1. InGaZnO4 with an amorphous structure, O atom (neighbours Ga at 1.94 Å (which has 6 O), Ga at 1.96 Å (5 O), Ga at 1.97 Å (5 O), Zn at 2.25 Å (4 O); 3.95 Å from the defect) at interstitial H (charge -1; as H on metal; nearest metals Ga at 1.7 Å, Zn at 1.7 Å, Ga at 3.0 Å, In at 3.3 Å and Ga at 3.4 Å): LAK on r2SCAN geometries (remark: such values missed their lab check; a learned potential made the glass; the structure isn't a minimum in HSE06; usually not the lowest form at this charge) quadrupole coupling C_Q of ¹⁷O -1.39 MHz, field-gradient asymmetry η 0.49